compound & symmetry & theory & mean atomic volume [Å³ per atom] \\
\hline
TaWSi$_2$As$_2$ & P4mm & HSE06 & 15.5 \\